Calculated properties

* InAlP2 (P-4m2, No. 115), Re substitutional on In: r²SCAN with HSE06 band edges (remark: a charge may not be stable) most positive stable charge state 2 e
* Mg3CdTe4 (P-43m, No. 215), As substitutional on Te, an ordered alloy: HSE06 hybrid DFT (remark: a further charge may be stable; not checked against measurements) most positive stable charge state 1 e, lowest stable charge state -1 e
* Al2SbAs (P-4m2, No. 115), Cu substitutional on Al, an ordered alloy: r²SCAN+rVV10 with HSE06 band edges (remark: a further charge may be stable; this method missed its lab check) most positive stable charge state 0.00 e, lowest stable charge state -2 e
* wurtzite zinc monoxide, P substitutional on O: r²SCAN with HSE06 band edges (remark: a further charge may be stable; this method missed its lab check) most positive stable charge state 5 e, lowest stable charge state -1 e
* rhombohedral perovskite lanthanum aluminium oxide, As in an interstitial position: HSE06 hybrid DFT (remark: a lower state may be missing; the guest may have taken a host atom's site; this method missed its lab check) most positive stable charge state 5 e, lowest stable charge state -3 e
* MgZnO2 (Pmc21, No. 26), Re substitutional on Mg, an ordered alloy: HSE06 hybrid DFT most positive stable charge state 4 e, lowest stable charge state 0.00 e
* Al4Sb3As (P-43m, No. 215), Cu substitutional on Al, an ordered alloy: HSE06 hybrid DFT (remark: this method missed its lab check) most positive stable charge state 0.00 e, lowest stable charge state -2 e
* MgZn7Se8 (F-43m, No. 216), Ba substitutional on Zn, an ordered alloy, on the 4b site with 4 Se neighbours at a mean 2.47 Å: DD-RSH-CAM (remark: a charge may not be stable) most positive stable charge state 2 e
* MgZnSe2 (P-4m2, No. 115), Ge substitutional on Zn, an ordered alloy: DD-RSH-CAM most positive stable charge state 2 e, lowest stable charge state 0.00 e
* 2H-molybdenum(IV) telluride (P63/mmc, No. 194), Ni in an interstitial position: r²SCAN+rVV10 with HSE06 band edges (remark: a lower state may be missing; a further charge may be stable) most positive stable charge state 1 e, lowest stable charge state 0.00 e
* GaAlSb2 (P-4m2, No. 115), Mn substitutional on Ga, an ordered alloy: HSE06 hybrid DFT (remark: this method missed its lab check) most positive stable charge state 0.00 e, lowest stable charge state -1 e